{"compound": "RhNiCu4 (110)", "space_group": "P4/mmm", "system": "5.4 Å film", "method": "DFT-r2SCAN", "remark": "doubtful", "density of electronic states g(E) within roughly 0.2 eV on either side of the Fermi level [states/eV per atom]": 0.780}
{"compound": "Ti5WRu6", "space_group": "Immm", "system": "(001) surface, 12.9 Å film", "method": "DFT-PBEsol", "density of electronic states g(E) within roughly 0.2 eV on either side of the Fermi level [states/eV per atom]": 0.632}
{"compound": "CaMg5La2 (100)", "space_group": "I4/mmm", "system": "12.4 Å film", "method": "r2SCAN+SOC", "density of electronic states g(E) within roughly 0.2 eV on either side of the Fermi level [states/eV per atom]": 0.895}
{"compound": "Ba2MgSn6", "space_group": "P-3m1", "system": "(11-20) surface, 6.9 Å film", "method": "DFT-r2SCAN", "density of electronic states g(E) within roughly 0.2 eV on either side of the Fermi level [states/eV per atom]": 0.485}
{"compound": "ScZr2Ni2", "space_group": "P4/mbm", "system": "(100) surface, 10.9 Å film", "method": "HSE12s", "density of electronic states g(E) within roughly 0.2 eV on either side of the Fermi level [states/eV per atom]": 0.602}
{"compound": "Cu4Al (100)", "space_group": "P21/m", "system": "8.4 Å film", "method": "DFT (LDA)", "density of electronic states g(E) within roughly 0.2 eV on either side of the Fermi level [states/eV per atom]": 0.392}
{"compound": "CoCu5Al", "space_group": "I4mm", "method": "DFT-r2SCAN", "density of electronic states g(E) within roughly 0.2 eV on either side of the Fermi level [states/eV per atom]": 0.359, "spin polarization around the Fermi energy [%]": -19.93, "maximum local spin moment [Bohr magnetons]": 1.961}
{"compound": "BaMg2AuSi (100)", "space_group": "I4mm", "system": "9.1 Å film", "method": "DFT-HSE06", "density of electronic states g(E) within roughly 0.2 eV on either side of the Fermi level [states/eV per atom]": 0.380}
{"compound": "Ca3Au9Sn2 (010)", "space_group": "C2/m", "system": "10.4 Å film", "method": "DFT-r2SCAN", "remark": "doubtful", "density of electronic states g(E) within roughly 0.2 eV on either side of the Fermi level [states/eV per atom]": 0.351}
{"compound": "Mg4Pt2GaGe", "space_group": "P-6m2", "method": "r2SCAN+rVV10", "density of electronic states g(E) within roughly 0.2 eV on either side of the Fermi level [states/eV per atom]": 0.148}
{"compound": "Fe13Si2 (001)", "space_group": "C2/m", "system": "14.0 Å film", "method": "DFT-r2SCAN", "density of electronic states g(E) within roughly 0.2 eV on either side of the Fermi level [states/eV per atom]": 0.656, "spin polarization around the Fermi energy [%]": -46.51, "maximum local spin moment [Bohr magnetons]": 3.158}
{"compound": "CdO", "space_group": "I4/mcm", "method": "rev-vdW-DF2", "density of electronic states g(E) within roughly 0.2 eV on either side of the Fermi level [states/eV per atom]": 0.103}
{"compound": "ScFe6Ge4", "space_group": "R-3m", "system": "(0001) surface, 13.1 Å film", "method": "DFT-r2SCAN", "remark": "not the ground state", "density of electronic states g(E) within roughly 0.2 eV on either side of the Fermi level [states/eV per atom]": 0.468, "spin polarization around the Fermi energy [%]": -0.77, "maximum local spin moment [Bohr magnetons]": 2.907}
{"compound": "PtCu5 (001)", "space_group": "P2/m", "system": "12.5 Å film", "method": "DFT-PBEsol", "density of electronic states g(E) within roughly 0.2 eV on either side of the Fermi level [states/eV per atom]": 0.392}
{"compound": "HfAu4Ga", "system": "film with its surfaces parallel to the (100) planes, about 7 Å thick ({110} on the underlying tetragonal axes)", "method": "DFT-r2SCAN", "remark": "doubtful", "density of electronic states g(E) within roughly 0.2 eV on either side of the Fermi level [states/eV per atom]": 0.426}
{"compound": "TlFeSe2", "space_group": "C2/m", "method": "r2SCAN-L", "remark": "not the ground state; doubtful", "density of electronic states g(E) within roughly 0.2 eV on either side of the Fermi level [states/eV per atom]": 0.649}